Crystal & Symmetry & System & observed & Functional & Remark & Result \\
\hline
Sn2Si7C(11-20) surface & R3m & t_film = 7.7 Å & - & DFT-r2SCAN & - & DOS within ~0.2 eV of EF 0.310 states/eV per atom \\
InAg2Au(100) surface & I-4m2 & t_film = 4.2 Å & - & r²SCAN+rVV10+SOC & doubtful & DOS within ~0.2 eV of EF 0.300 states/eV per atom \\
Fe3VZr2(10-10) surface & P63/mmc & t_film = 8.7 Å & - & DFT-r2SCAN & doubtful & DOS within ~0.2 eV of EF 1.032 states/eV per atom; spin polarization near EF -20.68 %; maximum local spin moment 2.757 Bohr magnetons \\
CoIr3 & - & thin film exposing the (100) face, roughly 8 Å in thickness, outermost Co sites occupied by Fe & - & DFT-HSE06 & - & DOS within ~0.2 eV of EF 0.564 states/eV per atom; maximum local spin moment 3.609 Bohr magnetons \\
AgCo(10-10) surface & P-3m1 & t_film = 4.7 Å & - & r²SCAN+rVV10 & - & DOS within ~0.2 eV of EF 0.602 states/eV per atom; spin polarization near EF -49.42 %; maximum local spin moment 2.061 Bohr magnetons \\
TaRh6Pt5 & Cmmm & (010) surface, 11.6 Å film & - & DFT-PBEsol & - & DOS within ~0.2 eV of EF 1.265 states/eV per atom \\
SnPd2Sc & P63/mmc & - & - & MS0 & - & DOS within ~0.2 eV of EF 0.454 states/eV per atom \\
SnMgBaAs2(100) surface & Cmc21 & t_film = 6.8 Å & - & DFT-HSE06 & - & DOS within ~0.2 eV of EF 0.163 states/eV per atom \\
Fe2GdB2(100) surface & I4/mmm & t_film = 5.4 Å & - & DFT-PBEsol & - & DOS within ~0.2 eV of EF 0.755 states/eV per atom; spin polarization near EF -36.74 %; maximum local spin moment 6.917 Bohr magnetons \\
Cr2W(001) surface & I4/mmm & t_film = 13.2 Å & - & SCAN+rVV10 & doubtful & DOS within ~0.2 eV of EF 0.434 states/eV per atom; spin polarization near EF 12.63 %; maximum local spin moment 2.500 Bohr magnetons \\
Cu5NiPt4 & - & thin film exposing the (100) face, thickness t ≈ 13 Å (ordered-cell indices), Ag substitution at the outermost Cu sites & - & BLYP & - & DOS within ~0.2 eV of EF 0.753 states/eV per atom; spin polarization near EF -24.96 %; maximum local spin moment 0.643 Bohr magnetons \\
CsCl-type UAs & - & - & UAs (rock-salt, Fm-3m): ordered moment = 1.93 μB (for U, antiferromagnetic phase between 66 and 128 K, neutron diffraction) & DFT-r2SCAN & - & DOS within ~0.2 eV of EF 0.854 states/eV per atom; mean Fermi velocity ⟨vF⟩ 1.595 10⁵ m/s; spin polarization near EF 87.58 %; maximum local spin moment 2.755 Bohr magnetons \\